According to LAK on r2SCAN geometries, a Zn atom (neighbours O at 1.89, 1.99, 2.01 and 2.02 Å; nearest metal Zn at 2.86 Å; 6.54 Å from the defect) at an O vacancy holding one H (charge 0; as H on metal; the missing O was bonded to 2 In and 1 Ga; nearest metals Ga at 2.1 Å, Ga at 2.3 Å, In at 2.5 Å, In at 2.7 Å and In at 3.4 Å) in InGaZnO₄ with an amorphous structure (remark: a learned potential made the glass; it may ionize in a larger cell; this form is never the stable one in HSE06) has a net s spin on the atom (in its PAW sphere) of 0.007 electrons, a net p spin on the atom (in its PAW sphere) of 0.004 electrons and a net d spin on the atom (in its PAW sphere) of 0.000 electrons.